Computed values

ScInSi$_{2}$O$_{7}$ (space group C2, no. 5) | GGA-PBE (remark: doubtful: it includes the strain energy of another functional's geometry) | energy relative to the composition-weighted average of In$_{2}$Si$_{2}$O$_{7}$ and Sc$_{2}$Si$_{2}$O$_{7}$ in their C2/m forms 2.789 meV/atom